[HLE17] Ti4Nb2Mo in P-1, (001) surface, 6.0 Å film: computed band gap = 0.00 eV
[HSE06] MoW3Ta3(11-20) surface in R3m, #160, 9.0 Å film: electron work function = 4.85 eV
[r2SCAN] BaAuSn in P-6m2 (remark: doubtful: it relaxed to a cell whose proportions differ from the given one's by over 8%): mean density of states in a window of roughly ±0.2 eV centred on E_F = 0.650 states/eV per atom, mean Fermi speed = 4.539 10⁵ m/s, G_VRH = 14.20 GPa, Young's modulus (Voigt–Reuss–Hill average) = 37.93 GPa, elastic constant C11 = 86.34 GPa, elastic constant C12 = 41.65 GPa
[WC] LiBaInCl6 in P312, neutral O interstitial, 27-atom cell, from the pure elements (remark: doubtful: it includes the strain energy of another functional's geometry): formation energy = 0.63 eV
[HSE12s+SOC] Sc3P2 in Pnma: mean density of states in a window of roughly ±0.4 eV centred on E_F = 0.499 states/eV per atom
[LDA] BaSi2 in C2/m, #12: mean density of states in a window of roughly ±0.2 eV centred on E_F = 0.367 states/eV per atom
[HSE06] PtRh2Mn3(10-10) surface in P-3m1, #164, 3.7 Å film: net magnetic moment μ = 2.54 Bohr magnetons per atom
[r2SCAN] Ti5HfN5 in P-1, #2, oxygen substitutional on nitrogen (O_{N}) (site 1 of 3), 1 in 15: cell parameter a = 4.284 Å, lattice constant b = 5.271 Å, lattice constant c = 6.068 Å, mean distance between the dopant and its 6 nearest neighbours = 2.231 Å, per-atom volume change ΔV/V_0 = 0.270 %
[PBEsol] Cu4NaS4 in P-3m1, #164, neutral sodium vacancy defect (Vac_{Na}), 36-atom cell: mean density of states in a window of roughly ±0.4 eV centred on E_F = 0.305 states/eV per atom
[PET-OMAD-S (machine-learned potential)] W6Nb5MoPt4 in I-42m (remark: doubtful: it relaxed to a cell whose proportions differ from the given one's by over 8%): v_t (polycrystal) = 2.166 km/s, Debye temperature derived from elastic moduli = 288.4 K
[HISS] NiInO3 in R3c, #161, cadmium substitutional on nickel (Cd_{Ni}), 1 in 8: computed largest gap near E_F = 1.165 eV, computed E_gap (HOMO-LUMO) = 1.165 eV, largest on-site spin moment = 1.659 μB
[PET-OMat-S (machine-learned potential)] RuTi5 in P6_3/mmc, #194: K_0 = 126 GPa
[PBEsol] Y2SrS3 in P-3m1, #164 (remark: without LO-TO splitting): ω_max(Γ) = 311 cm⁻¹
[BEEF-vdW] NiCoFeMn(11-20) surface in P3m1, #156, 7.3 Å film (remark: doubtful): mean density of states in a window of roughly ±0.2 eV centred on E_F = 1.246 states/eV per atom, spin polarisation near the Fermi level = -27.74 %, largest on-site spin moment = 3.465 μB
[TASK] YB2C2 in I4/mcm, #140: mean density of states in a window of roughly ±0.2 eV centred on E_F = 0.145 states/eV per atom
[r2SCAN] Y2GaTe in R-3m, (10-10) surface, 9.3 Å film: computed band gap = 0.00 eV